| Crystal | Space group | System | Functional | a-axis lattice thermal conductivity [W/m-K] | b-direction phonon thermal conductivity kph [W/m-K] | Lattice thermal conductivity along the c axis [W/m-K] |
|---|---|---|---|---|---|---|
| RhAs₂ | P2₁/c | temperature: 300 K | DFT (r2SCAN) | 27 | 31 | 30 |